1. Cl on S's site with added H near the interface of amorphous HfO2 on monolayer MoS2, distance to interface 1 = 1.3 Å, in 1L-MoS2: r²SCAN+rVV10 (remark: one site in one model; not checked against measurements) binding energy (positive if bound) relative to interstitial H 0.2 Å into the amorphous HfO2 (Fermi level at the VBM of monolayer MoS2) -0.12 eV, binding energy (positive if bound) relative to interstitial H 0.2 Å into the amorphous HfO2 (Fermi level at mid-gap of monolayer MoS2) -0.12 eV